Calculated properties

B2 CoAl (Pm-3m), neutral Co vacancy, 32-atom cell, Co-rich / DFT-PBE / defect formation energy: 1.29 eV
Cr3Si-type AlMo3, neutral Mo-site vacancy, Al-rich environment, 32 atoms per supercell / r²SCAN+rVV10 (remark: doubtful: it includes the strain energy of another functional's geometry) / defect formation energy: 3.54 eV
Ba2AlTaO6 (P4/mmm), neutral O vacancy (next to 1 Al and 1 Ta), 40-atom cell, from the pure elements / SevenNet-l3i5+D3(BJ) (machine-learned potential) / defect formation energy: 5.48 eV
ZrTiNbN3 (Imm2), neutral Zr-on-Nb antisite, 30-atom cell, from the pure elements / MACE-MPA-0 (machine-learned potential) / defect formation energy: -1.42 eV
Ag2AlCu2 (I4mm), neutral Ag-site vacancy (next to 8 Ag and 5 Cu), 25-atom simulation cell, with respect to the elemental phases / DFT-PBEsol / defect formation energy: 1.13 eV
Ca3VCAs2 (P-6m2), neutral V vacancy, 28-atom cell, from the pure elements / DFT-r2SCAN (remark: doubtful: it includes the strain energy of another functional's geometry) / defect formation energy: 1.41 eV
AlGa4InSb6 (R3), neutral Sb-site vacancy (next to 4 Ga), 24-atom simulation cell, with respect to the elemental phases / DFT-PBE (remark: doubtful: it includes the strain energy of another functional's geometry) / defect formation energy: 2.45 eV
CN3Nb2W2 (Pm), neutral N-site vacancy (site 1 of 3), 24-atom simulation cell, with respect to the elemental phases / DFT-PBEsol / defect formation energy: 3.48 eV
ordered AlP0.5As0.5 (R3m), neutral P on the Al site (next to 1 As and 3 P), 28-atom simulation cell, with respect to the elemental phases / PET-OMat-S (machine-learned potential) / defect formation energy: 2.85 eV
Al2BiSb (P-4m2), neutral Al-site vacancy, 32-atom simulation cell, with respect to the elemental phases / DFT (LDA) (remark: doubtful) / defect formation energy: 1.57 eV
HfO4Sn (Cmmm), neutral O-site vacancy (next to 1 Hf and 2 Sn), 24-atom simulation cell, with respect to the elemental phases / DFT-PBEsol / defect formation energy: 4.49 eV
BiLi2NbO6 (R3), neutral Li-site vacancy (3-fold site), 40-atom simulation cell, with respect to the elemental phases / DFT-r2SCAN (remark: doubtful: it includes the strain energy of another functional's geometry) / defect formation energy: 5.75 eV
CSi2 (P3m1), neutral C-site vacancy (site 2 of 2), Si-rich environment, 24 atoms per supercell / MACE-MPA-0 (machine-learned potential) / defect formation energy: 2.28 eV
ordered W0.5Mo0.5S0.25Te1.75 (Pm), neutral W-site vacancy (10-fold site), 24-atom simulation cell, with respect to the elemental phases / rev-vdW-DF2 / defect formation energy: 2.68 eV
trigonal Te (P3121), neutral Cu interstitial, 27-atom cell, from the pure elements / PBE+D3(BJ) / defect formation energy: 1.07 eV
ordered Ge0.5Si2.5N4 (I-4), neutral Si-site vacancy (site 1 of 2), 28-atom simulation cell, with respect to the elemental phases / PET-OMat-S+D3(BJ) (machine-learned potential) / defect formation energy: 10.51 eV